DFT results

compound  space group  case  theory  remark  surface energy γ [J/m2]
ordered PbS$_{0.4}$Se$_{0.6}$  Immm, no. 71  (010) surface, 12.1 Å film  HSEsol  doubtful: it includes the strain energy of another functional's geometry  0.18